Simulation summary

[MACE-MPA-0+D3(BJ) (machine-learned potential)] Ba2KOSb in P4/mmm: compression modulus = 45 GPa
[GFN1-xTB (tight binding)] Pb3CaTe4 in Cmmm: compression modulus = 86 GPa
[MACE-MPA-0 (machine-learned potential)] BaKO6Ru2 in Pmmm: compression modulus = 158 GPa
[DFT (PBEsol)] HgPbS in P3m1: compression modulus = 27 GPa
[WC] O6Pb2Ti in P-31m: compression modulus = 158 GPa
[r2SCAN meta-GGA] LaOScTe2 in P4/nmm: compression modulus = 59 GPa
[PBE0] Bi2MgRb2Sr in P-4m2: compression modulus = 18 GPa
[PET-OMat-S (machine-learned potential)] AuKTe2 in P4/mbm: compression modulus = 14 GPa
[DFT (PBEsol)] As2Ba2Ca2O in I4/mmm: compression modulus = 50 GPa
[PET-OMat-S (machine-learned potential)] KLiTe2Zn in I-4m2: compression modulus = 20 GPa
[DFT (PBEsol)] Ge2HfO8Si in P2/m: compression modulus = 241 GPa
[PET-OMAD-S (machine-learned potential)] Al3Ba2GaTe8 in P-42m: compression modulus = 24 GPa
[PET-MAD-S 1.6 (machine-learned potential)] AgPtTi in P4/nmm: compression modulus = 130 GPa
[PET-OMat-S (machine-learned potential)] BiIrTi6 in Pm-3: compression modulus = 134 GPa
[DFT-LDA] Se2TeY2 in Immm: compression modulus = 46 GPa
[HSE06 hybrid DFT] As2CsPb2Rb in C2/m: compression modulus = 24 GPa
[optPBE-vdW] BN4PSi in R3: compression modulus = 205 GPa
[DFT (PBEsol)] Br3CaCl3MgTl2 in P1: compression modulus = 26 GPa
[vdW-DF2] HfCu3S4 in P-43m: compression modulus = 26 GPa
[PET-OMAD-S (machine-learned potential)] LiPdTiTl in F-43m: compression modulus = 110 GPa
[MACE-MPA-0 (machine-learned potential)] In2Ga2S5Se in C2: compression modulus = 74 GPa
[DFT (PBEsol)] KAgBiCl6 in C2: compression modulus = 12 GPa
[PET-OMat-S (machine-learned potential)] AuC4CuRb2 in Pmmm: compression modulus = 30 GPa
[HSE06 hybrid DFT] Ir2ScZr in P4/mmm: compression modulus = 182 GPa